Simulation summary

1. TiNiSi-type LaPtSn [Pnma]: r2SCAN meta-GGA ε_2 at 0.5 eV excluding the intraband (Drude) term 35, ε_2 at 0.75 eV excluding the intraband (Drude) term 28, ε_2 at 1 eV excluding the intraband (Drude) term 26, ε_2 at 1.25 eV excluding the intraband (Drude) term 22, ε_2 at 1.5 eV excluding the intraband (Drude) term 19, ε_2 at 2 eV excluding the intraband (Drude) term 12
2. SmCrS3 [Pnma]: r2SCAN meta-GGA number of electrons in occupied 5d states per Sm atom 1.8, number of electrons in occupied 3d states per Cr atom 4.7, mean energy of the filled chromium 3d states measured from the valence band edge -2.56 eV, number of electrons in occupied 3p states per S atom 4.7, mean energy of the filled sulfur 3p states measured from the valence band edge -3.28 eV